DFT results

[r2SCAN] RbICl (Cmcm) (remark: doubtful: the cell and its end members may not have kept one structure): energy of mixing from RbCl2 and RbI2 in the I4/mmm structure = -14.56 meV/atom